Simulation summary

When an O atom (bonded to 3 Ga; 3.93 Å from the defect) at interstitial H (charge -1; as H on metal; nearest metals Zn at 1.7 Å, Zn at 1.8 Å, Ga at 3.3 Å, In at 3.5 Å and In at 3.6 Å) in reduced-density amorphous InGaZnO4 (ρ = 5.24 g cm⁻³) is calculated with DFT (r2SCAN) (remark: not checked against measurements; a learned potential made the glass; usually not the lowest form at this charge; includes a lasting rearrangement of the glass; without the cell's charged background, about 0.2 eV higher per unit of positive charge; with the core hole its sign may differ), the initial-state O 1s binding-energy shift (relative to its element's mean in the defect-free film) is 0.26 eV and the initial-state O 1s binding-energy shift (relative to the same atom without the defect) is -0.03 eV.